Calculated properties

r²SCAN predicts that an O atom (bonded to 2 Ga and 1 Zn; 3.01 Å from the defect) at an O vacancy holding one H (charge -1; as H on metal; the missing O was bonded to 3 Ga; nearest metals Ga at 1.5 Å, Ga at 1.5 Å, Ga at 1.8 Å, Ga at 3.3 Å and Ga at 3.5 Å) in amorphous gallium zinc oxide with an atomic Ga:Zn ratio of 5:1 (remark: not checked against measurements; a learned potential made the glass; metals trap two of the electrons; without the cell's charged background, about 0.2 eV higher per unit of positive charge; with the core hole its sign may differ) has an initial-state O 1s binding-energy shift (relative to its element's mean in the defect-free film) of 0.21 eV and an initial-state O 1s binding-energy shift (relative to the same atom without the defect) of -0.06 eV.

r²SCAN gives an O atom (bonded to 1 In and 2 Ga; 2.94 Å from the defect) at interstitial H (charge +1; as a hydroxyl; nearest metals Ga at 2.5 Å, Ga at 2.5 Å, Ga at 2.8 Å, Ga at 2.8 Å and In at 3.0 Å) in amorphous In-Ga-Zn oxide (In:Ga:Zn = 1:4:1) (remark: not checked against measurements; a learned potential made the glass; without the cell's charged background, about 0.2 eV higher per unit of positive charge; with the core hole its sign may differ) an initial-state O 1s binding-energy shift (relative to its element's mean in the defect-free film) of -0.08 eV and an initial-state O 1s binding-energy shift (relative to the same atom without the defect) of 0.03 eV.

r²SCAN predicts that an O atom (bonded to 3 In and 1 Zn; 3.67 Å from the defect) at interstitial H (charge -1; as a hydroxyl; nearest metals Zn at 2.2 Å, In at 2.4 Å, In at 2.5 Å, In at 2.7 Å and In at 3.1 Å) in amorphous indium zinc oxide with an atomic In:Zn ratio of 5:1 (remark: not checked against measurements; a learned potential made the glass; the structure isn't a minimum in HSE06; it may ionize in a larger cell; metals trap two of the electrons, and in HSE06 such forms are almost never as stable as charge +1; includes a lasting rearrangement of the glass; without the cell's charged background, about 0.2 eV higher per unit of positive charge; with the core hole its sign may differ) has an initial-state O 1s binding-energy shift (relative to its element's mean in the defect-free film) of 0.06 eV and an initial-state O 1s binding-energy shift (relative to the same atom without the defect) of 0.06 eV.

r²SCAN predicts that an O atom (bonded to 2 In and 2 Zn; 3.47 Å from the defect) at an O vacancy holding two H (charge 0; as one H on metal and a hydroxyl; the missing O was bonded to 2 In and 1 Ga; nearest metals Ga at 1.9 Å, In at 2.3 Å, In at 2.5 Å, Zn at 3.2 Å and Zn at 3.8 Å) in a-In–Ga–Zn–O with cation ratio In:Ga:Zn = 5:1:6 (remark: not checked against measurements; a learned potential made the glass; it may ionize in a larger cell; with the core hole its sign may differ) has an initial-state O 1s binding-energy shift (relative to its element's mean in the defect-free film) of 0.26 eV and an initial-state O 1s binding-energy shift (relative to the same atom without the defect) of -0.15 eV.